DFT results

| compound | symmetry | case | method | result |
|---|---|---|---|---|
| AgCu2Sn | Pmm2 | -0.75% uniaxial strain along [001] | DFT (PBEsol) | lattice constant a 4.427 angstrom; unit cell dimension b 5.609 angstrom; cell parameter along the c axis 4.952 angstrom; ρ_calc 9.552 g/cm3; average distance from each atom to its closest neighbor 2.718 angstrom; minimum first-shell distance around Ag 2.694 angstrom |
| HfSn3Se8 | I-42m, no. 121 | +1.5% biaxial strain in the (001) plane | DFT (PBEsol) | volume per atom 25.3 Å³ per atom |